r2SCAN run on SrCa3Cd2 (P6/mmm) finished: crystal density = 3.10 g/cc, energy relative to the most stable decomposition products = 116 meV per atom, cohesion energy = 1.84 eV atom⁻¹, density of states at the Fermi energy = 0.79 per eV per atom